Q: What does PBEsol give for Cd2GaNO2 [Cmc21]?
A: The ΔE$_{f}$ is -0.90 eV per atom.

Q: What does r2SCAN give for CaMgNi$_{3}$O$_{8}$ [#8]?
A: The ΔE$_{f}$ is -1.63 eV per atom.